Calculated properties

[r2SCAN meta-GGA] CaPd3B (space group Cmcm): magnitude of e²qQ/h at the B site = 0.532 MHz, frequency of the uppermost B NQR line = 0.268 MHz